compound, space group, case, method, remark, result, experimental value
L12 MnNi3, Pm-3m, -, GGA-PBEsol, -, electronic DOS in a window of about ±0.4 eV centered on the Fermi energy 1.131 states/eV per atom; degree of spin polarisation around EF 19.03 %; maximum site-projected spin moment 3.050 Bohr magnetons, "ordered moment 3.2 μB (for Mn, ordered alloy)"
CN2Nb3, Cmc21, "neutral nitrogen-on-carbon antisite defect (N_C), 24 atoms per supercell", r²SCAN, -, electronic DOS in a window of about ±0.4 eV centered on the Fermi energy 0.314 states/eV per atom, -
InLaZn, P63mc, "substitutional lead on the indium site (Pb_In), 1 in every 8 substituted", DFT-LDA, -, electronic DOS in a window of about ±0.4 eV centered on the Fermi energy 0.416 states/eV per atom, -
InPd2Pt, P4/mmm, "neutral vacancy on the indium sublattice (V_In), 32 atoms per supercell", GGA-PBEsol, -, electronic DOS in a window of about ±0.4 eV centered on the Fermi energy 0.859 states/eV per atom, -
Co2AuSe4, I41/amd, -, optB86b-vdW, -, electronic DOS in a window of about ±0.4 eV centered on the Fermi energy 0.454 states/eV per atom, -
Al6Cu2RuW, Amm2, "neutral ruthenium-on-aluminum antisite defect (Ru_Al) (site 3 of 6), 30 atoms per supercell", optB88-vdW, -, electronic DOS in a window of about ±0.4 eV centered on the Fermi energy 0.419 states/eV per atom, -
AuFePd3, C2/c, "neutral vacancy on the palladium sublattice (V_Pd) (next to 3 Au, 2 Fe and 7 Pd), 30 atoms per supercell", r²SCAN, -, electronic DOS in a window of about ±0.4 eV centered on the Fermi energy 0.628 states/eV per atom; degree of spin polarisation around EF -48.38 %; total spin moment per cell 24.27 Bohr magnetons; maximum site-projected spin moment 3.561 Bohr magnetons, -
Cd2MgSe5Sn2, Cm, "neutral vacancy on the selenium sublattice (V_Se) (next to 3 Cd and 3 Mg), 30 atoms per supercell", rMS-RPBEl, -, electronic DOS in a window of about ±0.4 eV centered on the Fermi energy 0.055 states/eV per atom, -
Ge4Si9Sn, R3m, -, HSE, -, electronic DOS in a window of about ±0.4 eV centered on the Fermi energy 0.045 states/eV per atom, -
SeZn4Zr3, I4/mcm, "substitutional phosphorus on the selenium site (P_Se), 1 in every 4 substituted", GGA-PBEsol, -, electronic DOS in a window of about ±0.4 eV centered on the Fermi energy 0.484 states/eV per atom, -
Ta3Re3S11Cl, P1, close pair, optB88-vdW, "doubtful: the average over energy may be far from the value at the Fermi level itself, and can even change the other way", electronic DOS in a window of about ±0.4 eV centered on the Fermi energy 0.295 states/eV per atom, -
MnPdP, P-62m, "neutral Mn vacancy, 27-atom cell", HISS, -, electronic DOS in a window of about ±0.4 eV centered on the Fermi energy 0.261 states/eV per atom; degree of spin polarisation around EF 10.10 %; total spin moment per cell 27.36 Bohr magnetons; maximum site-projected spin moment 3.776 Bohr magnetons, -
NbVF6, Fm-3m, "neutral V vacancy, 32-atom cell", GGA-PBEsol, not the ground state, electronic DOS in a window of about ±0.4 eV centered on the Fermi energy 0.430 states/eV per atom; degree of spin polarisation around EF -18.21 %; total spin moment per cell 7 Bohr magnetons; maximum site-projected spin moment 2.062 Bohr magnetons, -
Chevrel-phase YMo6S8, R-3, -, HSE, -, electronic DOS in a window of about ±0.4 eV centered on the Fermi energy 0.303 states/eV per atom, -
Mn6Nb7, R-3m, -, r²SCAN+rVV10, -, electronic DOS in a window of about ±0.4 eV centered on the Fermi energy 0.820 states/eV per atom; degree of spin polarisation around EF 4.03 %; maximum site-projected spin moment 2.507 Bohr magnetons, -
Mo4Nb3W2, P-3m1, "substitutional vanadium on the molybdenum site (next to 4 Nb and 4 W), 1 in every 16 substituted", r²SCAN, -, electronic DOS in a window of about ±0.4 eV centered on the Fermi energy 0.532 states/eV per atom, -